{"compound": "AuIn2Sn2Sb", "space_group": "P2/c", "system": "2 + 2 superlattice", "method": "DFT-r2SCAN", "mean distance from In to its 3 nearest neighbours [Å]": 2.944, "mean distance from Sn to its 3 nearest neighbours [Å]": 2.960}